First-principles data

r²SCAN+rVV10 predicts that a free-standing (100) slab of antipolar orthorhombic (Pbca) HfO<sub>2</sub> with 12 cation layers (indexed with a = 10.0 Å, b = 5.2 Å, c = 5.0 Å, no adsorbates) (remark: not checked against measurements) has a spacing between cation layers 1 and 2 (counted from the surface, mean of both faces) of 2.247 Å, a spacing between cation layers 2 and 3 (counted from the surface, mean of both faces) of 2.692 Å, a spacing between cation layers 3 and 4 (counted from the surface, mean of both faces) of 2.296 Å, a spacing between cation layers 4 and 5 (counted from the surface, mean of both faces) of 2.688 Å, a spacing between cation layers 5 and 6 (counted from the surface, mean of both faces) of 2.298 Å and a spacing between cation layers 6 and 7 (counted from the surface, mean of both faces) of 2.688 Å.